## wurtzite GaN alloyed with Be and Hf at 8.33% and 8.33% of the cation sites, respectively, unstressed, disorder represented by a single Ga40Be4Hf4N48 quasirandom cell
r2SCAN results
remark: the same calculation in r2SCAN+rVV10 missed its lab check
εxx^∞ (x ⊥ c): 5.54
high-frequency dielectric constant parallel to the c axis: 5.73